DFT results

When a single W adatom on hydroxylated α-Al2O3(0001), with 15.3 bridging OH per nm² (no reaction with the surface) is calculated with DFT (PBEsol) (remark: the same calculation in r2SCAN+rVV10 missed its lab check), the E$_{b}$ = E$_{slab}$ + E$_{atom}$ − E$_{slab}$+atom is 1.12 eV.